## tetragonal MgZr2Rh2 in P4/mbm
r²SCAN results
imaginary part of the interband dielectric function at 3 eV: 16
imaginary part of the interband dielectric function at 5 eV: 11

## hexagonal Nb2CoZn3 in P63/mmc
r²SCAN results
imaginary part of the interband dielectric function at 3 eV: 15
imaginary part of the interband dielectric function at 5 eV: 5.4

## monoclinic TiTa2S6 in C2/m
r²SCAN+rVV10 results
imaginary part of the interband dielectric function at 3 eV: 3.3
imaginary part of the interband dielectric function at 5 eV: 7.8

## hexagonal SrCo3Ga2 in P6/mmm
r²SCAN results
imaginary part of the interband dielectric function at 3 eV: 10
imaginary part of the interband dielectric function at 5 eV: 6.4

## tetragonal YIr2Al2 in P4/nmm
r²SCAN results
imaginary part of the interband dielectric function at 0.5 eV: 49
imaginary part of the interband dielectric function at 0.75 eV: 38
imaginary part of the interband dielectric function at 1 eV: 21
imaginary part of the interband dielectric function at 1.25 eV: 16
imaginary part of the interband dielectric function at 1.5 eV: 22
imaginary part of the interband dielectric function at 2 eV: 23

## triclinic MoRh4Pt4 in P1
r²SCAN results
imaginary part of the interband dielectric function at 3 eV: 18
imaginary part of the interband dielectric function at 5 eV: 5.3

## orthorhombic Au4Al in Cmmm
r²SCAN results
imaginary part of the interband dielectric function at 0.5 eV: 78
imaginary part of the interband dielectric function at 0.75 eV: 56
imaginary part of the interband dielectric function at 1 eV: 48
imaginary part of the interband dielectric function at 1.25 eV: 30
imaginary part of the interband dielectric function at 1.5 eV: 17
imaginary part of the interband dielectric function at 2 eV: 11

## Sc3Pd5Ag in P63/mcm
r²SCAN results
imaginary part of the interband dielectric function at 0.5 eV: 73
imaginary part of the interband dielectric function at 0.75 eV: 27
imaginary part of the interband dielectric function at 1 eV: 14
imaginary part of the interband dielectric function at 1.25 eV: 9.9
imaginary part of the interband dielectric function at 1.5 eV: 9.1
imaginary part of the interband dielectric function at 2 eV: 12

## tetragonal BaGd2Mn2O7 in P42/mnm
r²SCAN+U results
imaginary part of the interband dielectric function at 0.5 eV: 3.4
imaginary part of the interband dielectric function at 0.75 eV: 4.9
imaginary part of the interband dielectric function at 1 eV: 4.0
imaginary part of the interband dielectric function at 1.25 eV: 6.4
imaginary part of the interband dielectric function at 1.5 eV: 5.3
imaginary part of the interband dielectric function at 2 eV: 1.9

## cubic Cu3AuSn in P213
r²SCAN results
imaginary part of the interband dielectric function at 3 eV: 8.5
imaginary part of the interband dielectric function at 5 eV: 4.4

## In5Ga3 in Cmmm
r²SCAN results
imaginary part of the interband dielectric function at 0.5 eV: 190
imaginary part of the interband dielectric function at 0.75 eV: 98
imaginary part of the interband dielectric function at 1 eV: 70
imaginary part of the interband dielectric function at 1.25 eV: 49
imaginary part of the interband dielectric function at 1.5 eV: 31
imaginary part of the interband dielectric function at 2 eV: 13

## hexagonal Y3Mg3CuZnAl in P-6
r²SCAN results
imaginary part of the interband dielectric function at 3 eV: 7.2
imaginary part of the interband dielectric function at 5 eV: 6.7

## orthorhombic ZrP2 (zirconium diphosphide) in Pnma
r²SCAN results
imaginary part of the interband dielectric function at 3 eV: 22
imaginary part of the interband dielectric function at 5 eV: 17

## hexagonal CaPd5 in P6/mmm
r²SCAN results
imaginary part of the interband dielectric function at 3 eV: 9.7
imaginary part of the interband dielectric function at 5 eV: 4.7

## Sc5Cu2 in C2/c
r²SCAN results
imaginary part of the interband dielectric function at 3 eV: 10
imaginary part of the interband dielectric function at 5 eV: 5.5

## orthorhombic Mo3NiB3 in Cmcm
r²SCAN results
imaginary part of the interband dielectric function at 3 eV: 17
imaginary part of the interband dielectric function at 5 eV: 14

## tetragonal V4MoAl in P4/mmm
r²SCAN results
imaginary part of the interband dielectric function at 0.5 eV: 55
imaginary part of the interband dielectric function at 0.75 eV: 46
imaginary part of the interband dielectric function at 1 eV: 54
imaginary part of the interband dielectric function at 1.25 eV: 48
imaginary part of the interband dielectric function at 1.5 eV: 41
imaginary part of the interband dielectric function at 2 eV: 28

## tetragonal La2Rh3PtSi4 in P-4m2
r²SCAN results
imaginary part of the interband dielectric function at 3 eV: 11
imaginary part of the interband dielectric function at 5 eV: 8.2

## tetragonal Sc6ZrSn in P4/mmm
r²SCAN results
imaginary part of the interband dielectric function at 0.5 eV: 70
imaginary part of the interband dielectric function at 0.75 eV: 52
imaginary part of the interband dielectric function at 1 eV: 33
imaginary part of the interband dielectric function at 1.25 eV: 28
imaginary part of the interband dielectric function at 1.5 eV: 25
imaginary part of the interband dielectric function at 2 eV: 17

## monoclinic Y6InSe5 in C2/m
r²SCAN+rVV10 results
imaginary part of the interband dielectric function at 3 eV: 5.7
imaginary part of the interband dielectric function at 5 eV: 5.7

## orthorhombic AgBiGeTe3 in Imm2
r²SCAN+rVV10 results
imaginary part of the interband dielectric function at 0.5 eV: 30
imaginary part of the interband dielectric function at 0.75 eV: 34
imaginary part of the interband dielectric function at 1 eV: 29
imaginary part of the interband dielectric function at 1.25 eV: 61
imaginary part of the interband dielectric function at 1.5 eV: 82
imaginary part of the interband dielectric function at 2 eV: 51

## cubic Pd13Te3 in Fd-3m
r²SCAN results
imaginary part of the interband dielectric function at 3 eV: 11
imaginary part of the interband dielectric function at 5 eV: 6.1

## ScFeGa in Imma
r²SCAN results
imaginary part of the interband dielectric function at 3 eV: 11
imaginary part of the interband dielectric function at 5 eV: 8.1

## Sc3Pd12Zn in P4/mmm
r²SCAN results
imaginary part of the interband dielectric function at 0.5 eV: 65
imaginary part of the interband dielectric function at 0.75 eV: 22
imaginary part of the interband dielectric function at 1 eV: 14
imaginary part of the interband dielectric function at 1.25 eV: 13
imaginary part of the interband dielectric function at 1.5 eV: 14
imaginary part of the interband dielectric function at 2 eV: 22